DFT results

We ran DFT (r2SCAN) on scheelite-type NaNdMo2O8 and found that its valence-band separation E_v1 − E_v2 is 0.00 eV. When BaVO3 in P1 is calculated with r2SCAN+U, the stiffness coefficient c24 is -2.8 GPa, the stiffness coefficient c25 is -1.6 GPa, the stiffness coefficient c26 is 1.4 GPa, the stiffness coefficient c34 is -0.6 GPa, the stiffness coefficient c35 is -2.3 GPa and the stiffness coefficient c36 is 2.2 GPa.